DFT results

Formula, System, Method, Remark, Result
α-cristobalite SiO2(101) at a surface fluorine coverage of 4.9 nm⁻², "C atom (bonded to 3 H and N; one of 2 alike) of intact adsorbed SiMe3(NMe2), adsorbate coverage of 0.61 per nm²", r²SCAN on r²SCAN+rVV10 geometries, -, "Bader charge of C (ground state) 0.25 e; Bader charge of C (with the core hole, counting its charge) -0.81 e; adsorbate's gain of Bader electrons with the core hole (which overstates the charge transfer) 0.09; range of the initial-state C 1s shifts over the like atoms (highest less lowest) 0.11 eV"
Mo(110) (clean surface), "C atom (bonded to H, O and C, and to Mo of the surface) of intact adsorbed benzaldehyde, adsorbate coverage of 0.89 per nm²", r²SCAN on r²SCAN+rVV10 geometries, -, "Bader charge of C (ground state) 0.32 e; Bader charge of C (with the core hole, counting its charge) -0.65 e; adsorbate's gain of Bader electrons with the core hole (which overstates the charge transfer) 0.81"
pristine monoclinic HfO2(001), "C atom (in C2H5O; bonded to 3 H and C) of reacted EtOH (split into C2H5O (on Hf) and H (on O)), adsorbate coverage of 0.95 per nm²", r²SCAN on r²SCAN+rVV10 geometries, "the surface is metastable, as it has a lower form; other products may be lower", "Bader charge of C (ground state) 0.02 e; Bader charge of C (with the core hole, counting its charge) -1.11 e; adsorbate's gain of Bader electrons with the core hole (which overstates the charge transfer) 0.13"
Ru(0001)-(2×2) with 0.25 ML of O in hcp sites, "C atom (bonded to 3 H and C; 2.4 Å above the adsorbate-free surface's top heavy atom) of intact adsorbed Si(OEt)4, adsorbate coverage of 0.99 per nm²", r²SCAN on r²SCAN+rVV10 geometries, -, Bader charge of C (ground state) 0.00 e
clean Si(100)-p(2×2) surface with asymmetric dimers, "C atom (bonded to H and 2 C, and to Si of the surface; one of 2 alike) of intact adsorbed aniline, adsorbate coverage of 0.85 per nm²", r²SCAN on r²SCAN+rVV10 geometries, -, "Bader charge of C (ground state) -0.52 e; Bader charge of C (with the core hole, counting its charge) -1.32 e; adsorbate's gain of Bader electrons with the core hole (which overstates the charge transfer) 0.38; range of the initial-state C 1s shifts over the like atoms (highest less lowest) 0.19 eV"
hydroxylated α-Al2O3(0001) (15.3 bridging OH/nm²), "C atom (in C10H14IrO4; bonded to O and 2 C; C-O 1.28 Å, C-C 1.40 to 1.50 Å; one of 2 alike) of the adsorbed product of the step O-H* + Ir(acac)3 → O-Ir(acac)2* + Hacac, adsorbate coverage of 0.73 per nm²", r²SCAN on r²SCAN+rVV10 geometries, the product may have lower forms, Bader charge of C (ground state) 0.70 e; range of the initial-state C 1s shifts over the like atoms (highest less lowest) 0.08 eV
non-crystalline Si3N4 functionalized with NH2 at 4.3 groups/nm² and NH at 4.3 groups/nm², "C atom (in C6MoO6; bonded to O and Mo; 2.2 Å above the adsorbate-free surface's top heavy atom; one of 4 alike) of reacted Mo(CO)6 (turned into C6H2MoNO6 (with NH2 from the slab, on Si)), adsorbate coverage of 0.86 per nm²", r²SCAN on r²SCAN+rVV10 geometries, "one small patch, and a learned potential made the glass; the surface is metastable, as it has a lower form; other products may be lower", "Bader charge of C (ground state) 0.84 e; Bader charge of C (with the core hole, counting its charge) 0.29 e; adsorbate's gain of Bader electrons with the core hole (which overstates the charge transfer) 0.12; range of the initial-state C 1s shifts over the like atoms (highest less lowest) 0.07 eV"